[r2SCAN+rVV10] BaCuS3 [P21]: K0 = 47 GPa
[r2SCAN] TbAuAl [#62]: K0 = 102 GPa
[r2SCAN+rVV10] YInSe3 [#156]: K0 = 36 GPa
[r2SCAN] Sr2Ag2Al3 [C2/m]: K0 = 53 GPa
[r2SCAN] RbNaSeO3 [#164]: K0 = 35 GPa
[r2SCAN] ZrRhCuAl [#216]: K0 = 163 GPa
[r2SCAN] ZnCrIrO6 [P42nm]: K0 = 206 GPa
[r2SCAN] IrPdZnAl [P4mm]: K0 = 199 GPa
[r2SCAN+rVV10] NbOBr3 [P-421m]: K0 = 18 GPa
[r2SCAN] La5In2Ge [#55]: K0 = 43 GPa
[r2SCAN] Na2Mn2S3 [#15]: K0 = 39 GPa
[r2SCAN] AgGaS2 [Pna21]: K0 = 67 GPa [measured: AgGaS2 (I-42d): bulk modulus = 66.8 GPa]
[r2SCAN+U] SrFeF5 [#14]: K0 = 63 GPa
[r2SCAN] BaCu2 [#141]: K0 = 43 GPa
[r2SCAN] Ca2PtGe [#11]: K0 = 53 GPa
[r2SCAN] ScZr2NiAu2Al3 [#38]: K0 = 136 GPa
[r2SCAN] Hf4Ir3Cu [#139]: K0 = 172 GPa
[r2SCAN] BaIrCuGa2 [#123]: K0 = 84 GPa
[r2SCAN] Ba4Ru2WO12 [#160]: K0 = 114 GPa
[r2SCAN] Ba2MgZn3Si4 [#115]: K0 = 62 GPa
[r2SCAN] VW4Si10 [#139]: K0 = 225 GPa
[r2SCAN] HfCoSi [#62]: K0 = 181 GPa
[r2SCAN] Hf2Ni2GaSb [#122]: K0 = 143 GPa
[r2SCAN] LaScSn6 [#123]: K0 = 61 GPa